DFT results

Task: estimate the r2SCAN + T-matrix and Boltzmann transport result for a N interstitial (Nᵢ) in cubic diamond (carbon) (q = -1, without phonon-carrier scattering) (remark: this method missed its lab check on dopants that give free carriers).
Answer: lattice thermal conductivity at 300 K (1e17 defects/cm³) 2330 W/(m K), lattice thermal conductivity at 300 K (1e18 defects/cm³) 2250 W/(m K), lattice thermal conductivity at 300 K (1e19 defects/cm³) 1770 W/(m K), lattice thermal conductivity at 300 K (1e20 defects/cm³) 884 W/(m K) and lattice thermal conductivity at 300 K (1e21 defects/cm³) 388 W/(m K)

Q: What does r2SCAN + T-matrix and Boltzmann transport give for a Ti atom occupying a Si lattice site (Ti_{Si}) in β-trisilicon tetranitride (#176) (1 × 10²⁰ neutral defects per cubic centimeter) (remark: this method missed its lab check; this method makes the pure crystal's conductivity far too high)?
A: The lattice thermal conductivity at 300 K (perpendicular to c) is 82.5 W/(m K) and the lattice thermal conductivity at 300 K (along c) is 156 W/(m K).

Q: What does PBEsol (partly with r2SCAN force constants) + T-matrix and Boltzmann transport give for an Al atom occupying a C lattice site (Al_{C}) in 4H-carborundum (polytype 4H, site C_h, q = -1, carrier scattering excluded, direction-averaged) (remark: the same calculation in r2SCAN missed its lab check on dopants that give free carriers; the defect's scattering is probably a little low; from a small supercell, whose images affect the defect strongly)?
A: The lattice thermal conductivity at 300 K (1e17 defects/cm³) is 423 W/(m K), the lattice thermal conductivity at 300 K (1e18 defects/cm³) is 408 W/(m K), the lattice thermal conductivity at 300 K (1e19 defects/cm³) is 330 W/(m K) and the lattice thermal conductivity at 300 K (1e20 defects/cm³) is 184 W/(m K).

Q: What does HSE06 (partly with r2SCAN force constants) + T-matrix and Boltzmann transport give for Co on B's site in BN (F-43m) (charge -1, 3 unpaired electrons, no free-carrier scattering, 1e20 defects/cm³) (remark: the same calculation in r2SCAN missed its lab check on dopants that give free carriers; the defect's scattering is probably a little low; leaves out scattering by the defect's spin or reorientation)?
A: The lattice thermal conductivity at 300 K (with only the defect's force-constant change) is 518 W/(m K).

Task: estimate the HSE06 (partly with r2SCAN force constants) + T-matrix and Boltzmann transport result for La on Ga's site in ZnInGaO4 (R3m) (ordered model, neutral, 1e20 defects/cm³, averaged over directions) (remark: the same calculation in r2SCAN missed its lab check; the real, disordered material conducts heat much less well).
Answer: lattice thermal conductivity at 300 K (with only the defect's mass change) 23.7 W/(m K) and lattice thermal conductivity at 300 K (with only the defect's force-constant change) 20.8 W/(m K)

Task: estimate the PBEsol (partly with r2SCAN force constants) + T-matrix and Boltzmann transport result for a K atom occupying an Al lattice site (K_{Al}) in aluminium nitride (direction-averaged, defect charge -2, carrier-phonon scattering not included) (remark: the same calculation in r2SCAN missed its lab check on dopants that give free carriers; the defect's scattering is probably a little low).
Answer: lattice thermal conductivity at 300 K (1e17 defects/cm³) 311 W/(m K), lattice thermal conductivity at 300 K (1e18 defects/cm³) 298 W/(m K), lattice thermal conductivity at 300 K (1e19 defects/cm³) 234 W/(m K), lattice thermal conductivity at 300 K (1e20 defects/cm³) 111 W/(m K) and lattice thermal conductivity at 300 K (1e21 defects/cm³) 34.1 W/(m K)

Task: estimate the HSE06 (partly with r2SCAN force constants) + T-matrix and Boltzmann transport result for a Cr atom occupying a B lattice site (Cr_{B}) in zinc blende boron monophosphide (#216) (+1 charge state with 2 unpaired e⁻, excluding scattering by free carriers) (remark: the same calculation in r2SCAN missed its lab check on dopants that give free carriers; leaves out scattering by the defect's spin or reorientation; from a small supercell, whose images affect the defect strongly).
Answer: lattice thermal conductivity at 300 K (1e17 defects/cm³) 530 W/(m K), lattice thermal conductivity at 300 K (1e18 defects/cm³) 492 W/(m K), lattice thermal conductivity at 300 K (1e19 defects/cm³) 353 W/(m K), lattice thermal conductivity at 300 K (1e20 defects/cm³) 156 W/(m K) and lattice thermal conductivity at 300 K (1e21 defects/cm³) 51.7 W/(m K)

Q: What does PBEsol (partly with r2SCAN force constants) + T-matrix and Boltzmann transport give for an As atom occupying a N lattice site (As_{N}) in gallium mononitride (charge state +1, 1 unpaired electron, free-carrier scattering neglected, defect concentration 1×10²⁰ cm⁻³, directionally averaged) (remark: the same calculation in r2SCAN missed its lab check on dopants that give free carriers; leaves out scattering by the defect's spin or reorientation; rough, as its electronic state depends on the k-points; sensitive to a small gap between the defect's levels)?
A: The lattice thermal conductivity at 300 K (with only the defect's mass change) is 161 W/(m K).

Task: estimate the PBEsol (partly with r2SCAN force constants) + T-matrix and Boltzmann transport result for an As atom occupying a Mg lattice site (As_{Mg}) in magnesium monoxide (q = +3, without phonon-carrier scattering) (remark: the same calculation in r2SCAN missed its lab check on dopants that give free carriers; the defect's scattering is probably a little low).
Answer: lattice thermal conductivity at 300 K (1e17 defects/cm³) 54.2 W/(m K), lattice thermal conductivity at 300 K (1e18 defects/cm³) 54.0 W/(m K), lattice thermal conductivity at 300 K (1e19 defects/cm³) 51.8 W/(m K), lattice thermal conductivity at 300 K (1e20 defects/cm³) 39.4 W/(m K) and lattice thermal conductivity at 300 K (1e21 defects/cm³) 18.8 W/(m K)

Task: estimate the r2SCAN + T-matrix and Boltzmann transport result for a Zn atom occupying a Ga lattice site (Zn_{Ga}) in beta-gallium sesquioxide (#12) (tetrahedrally coordinated Ga site, charge state -1, free-carrier scattering neglected, defect concentration 1 × 10²⁰ cm⁻³, directionally averaged) (remark: this method missed its lab check on dopants that give free carriers; the defect's scattering is probably a little low).
Answer: lattice thermal conductivity at 300 K (with only the defect's force-constant change) 17.6 W/(m K)

Task: estimate the PBEsol (partly with r2SCAN force constants) + T-matrix and Boltzmann transport result for gallium vacancies in gallium monophosphide (q = -3, without phonon-carrier scattering) (remark: the same calculation in r2SCAN missed its lab check on dopants that give free carriers; the defect's scattering is probably a little low; the change in the bonds probably reaches beyond the atoms calculated; from a small supercell, whose images affect the defect strongly; a lower structure may have been missed; this charge state may not be the stable one).
Answer: lattice thermal conductivity at 300 K (1e17 defects/cm³) 96.3 W/(m K), lattice thermal conductivity at 300 K (1e18 defects/cm³) 90.8 W/(m K), lattice thermal conductivity at 300 K (1e19 defects/cm³) 64.3 W/(m K), lattice thermal conductivity at 300 K (1e20 defects/cm³) 27.5 W/(m K) and lattice thermal conductivity at 300 K (1e21 defects/cm³) 9.73 W/(m K)

Q: What does PBEsol (partly with r2SCAN force constants) + T-matrix and Boltzmann transport give for a substitutional Re dopant (Re_{Si}) in elemental silicon (net charge -1 per defect, number density 1 x 10^20/cm^3, scattering by free charge carriers excluded) (remark: the same calculation in r2SCAN missed its lab check on dopants that give free carriers; from a small supercell, whose images affect the defect strongly)?
A: The lattice thermal conductivity at 300 K (with only the defect's mass change) is 51.7 W/(m K) and the lattice thermal conductivity at 300 K (with only the defect's force-constant change) is 96.8 W/(m K).

Task: estimate the HSE06 (partly with r2SCAN force constants) + T-matrix and Boltzmann transport result for a Si atom occupying a P lattice site (Si_{P}) in indium monophosphide (q = -1, without phonon-carrier scattering) (remark: the same calculation in r2SCAN missed its lab check on dopants that give free carriers; the defect's scattering is probably a little low; the change in the bonds probably reaches beyond the atoms calculated).
Answer: lattice thermal conductivity at 300 K (1e17 defects/cm³) 71.7 W/(m K), lattice thermal conductivity at 300 K (1e18 defects/cm³) 71.5 W/(m K), lattice thermal conductivity at 300 K (1e19 defects/cm³) 69.3 W/(m K), lattice thermal conductivity at 300 K (1e20 defects/cm³) 55.7 W/(m K) and lattice thermal conductivity at 300 K (1e21 defects/cm³) 30.0 W/(m K)

Q: What does PBEsol (partly with r2SCAN force constants) + T-matrix and Boltzmann transport give for a substitutional Ga dopant (Ga_{Ge}) in germanium (q = -1, without phonon-carrier scattering) (remark: the same calculation in r2SCAN missed its lab check on dopants that give free carriers; the host's gap nearly or wholly closes in this functional)?
A: The lattice thermal conductivity at 300 K (1e17 defects/cm³) is 49.9 W/(m K), the lattice thermal conductivity at 300 K (1e18 defects/cm³) is 49.9 W/(m K), the lattice thermal conductivity at 300 K (1e19 defects/cm³) is 49.6 W/(m K), the lattice thermal conductivity at 300 K (1e20 defects/cm³) is 46.9 W/(m K) and the lattice thermal conductivity at 300 K (1e21 defects/cm³) is 35.8 W/(m K).

Task: estimate the r2SCAN + T-matrix and Boltzmann transport result for K on Ga's site in zinc-blende GaAs (F-43m) (charge -2, K relaxed off the site, no free-carrier scattering) (remark: this method missed its lab check on dopants that give free carriers; the defect's scattering is probably a little low; rough, as an atom is too loosely held to be harmonic).
Answer: lattice thermal conductivity at 300 K (1e17 defects/cm³) 42.3 W/(m K), lattice thermal conductivity at 300 K (1e18 defects/cm³) 40.6 W/(m K), lattice thermal conductivity at 300 K (1e19 defects/cm³) 31.7 W/(m K), lattice thermal conductivity at 300 K (1e20 defects/cm³) 15.5 W/(m K) and lattice thermal conductivity at 300 K (1e21 defects/cm³) 5.30 W/(m K)

Task: estimate the HSE06 (partly with r2SCAN force constants) + T-matrix and Boltzmann transport result for In on Ge's site in rutile GeO2 (P42/mnm) (charge -1, no free-carrier scattering, 1e20 defects/cm³, averaged over directions) (remark: the same calculation in r2SCAN missed its lab check on dopants that give free carriers; the defect's scattering is probably a little low).
Answer: lattice thermal conductivity at 300 K (free paths limited by boundaries to 20 nm) 13.1 W/(m K), lattice thermal conductivity at 300 K (free paths limited by boundaries to 100 nm) 22.1 W/(m K) and lattice thermal conductivity at 300 K (free paths limited by boundaries to 1000 nm) 33.0 W/(m K)